Simulation summary

r2SCAN with hybrid band edges predicts that the a-ScTaO4/4H-SiC interface (remark: a learned potential made the glass) has a valence-band offset ΔEv (hole barrier) of 2.164 eV.
HSE06 hybrid DFT predicts that Be in place of Ga at the interface of Pd(001) on GaN(0001) (1.42×10¹⁴ per cm²) (remark: a lone dopant may differ; an idealized interface; the same calculation in r2SCAN failed its lab check on Si and Ge) has a ΔE (substituting for Ga in bulk GaN, relative to the main interface site) of 1.06 eV, an energy relative to the main interface site (Ga site, third atomic layer of GaN) of 0.29 eV and an energy on the Ga site in the first atomic layer of GaN relative to the main interface site of 0.00 eV.
r2SCAN+rVV10 gives a hexagonal PtSb(10-10)/hexagonal MoSe2(0001) junction a shortest interatomic distance across the interface of 3.37 Å and an interface dipole barrier of 0.01 eV.
r2SCAN with HSE06 band edges predicts that NiSb2 on β-Ga2O3(001) (remark: this method failed its lab check) has an Ec − EF at the interface of 0.86 eV and an EF − Ev at the interface of 3.33 eV.
r2SCAN+rVV10 with HSE06 band edges predicts that tetragonal MoSi2(001)/tetragonal Cu2ZnSnSe4(100) (remark: this method failed a lab check: a barrier's change between two metals on one substrate) has an Ec − EF at the interface of 0.15 eV and an EF − Ev at the interface of 0.61 eV.
r2SCAN+rVV10 gives a rhombohedral CaPdF6(12-32)/cubic GaN(110) junction an ideal work of separation (W_sep) of 1.65 J/m², a shortest interatomic distance across the interface of 1.82 Å and an interface dipole barrier of 0.91 eV.
r2SCAN meta-GGA gives a-Al2O3 covered by Tl3Fe (remark: a learned potential made the glass) a Φm,vac (separated metal slab) of 3.432 eV and a rigid work of separation of 0.347 J/m².
r2SCAN+rVV10 with HSE06 band edges predicts that a tetragonal InGaAs2(100) [zincblende (110)]/tetragonal CdSnAs2(110) heterostructure has a band offset VBM(InGaAs2) − VBM(CdSnAs2) of -0.01 eV and a band offset CBM(InGaAs2) − CBM(CdSnAs2) of 0.35 eV.
r2SCAN+rVV10 gives a monoclinic HfO2(111)/rhombohedral LaCuO2(01-12) junction an ideal work of separation (W_sep) of 1.47 J/m², a shortest interatomic distance across the interface of 2.06 Å and an interface dipole barrier of 1.68 eV.
r2SCAN meta-GGA gives RhSb on SiGe(110) an interfacial energy per unit area (γ_int) of 0.19 J/m².
r2SCAN+rVV10 gives Mo0.75W0.25Te2 on MoSeS an interlayer binding energy of 17.64 meV/Å^2, an interlayer spacing of 3.61 Å and an interfacial dipole step ΔV of -0.153 eV.
HSE06 + SOC gives the junction between AlxGa1−xSb (x = 0.125) and In0.4375Al0.5625P0.3125Sb0.6875, pseudomorphic on In0.875Ga0.125As(110) a band offset CBM(In0.4375Al0.5625P0.3125Sb0.6875) − CBM(Al0.125Ga0.875Sb) of 0.123 eV, a band offset VBM(Al0.125Ga0.875Sb) − VBM(In0.4375Al0.5625P0.3125Sb0.6875) of 0.358 eV, a calculated Eg(Al0.125Ga0.875Sb) of 0.729 eV and a calculated Eg(In0.4375Al0.5625P0.3125Sb0.6875) of 1.210 eV.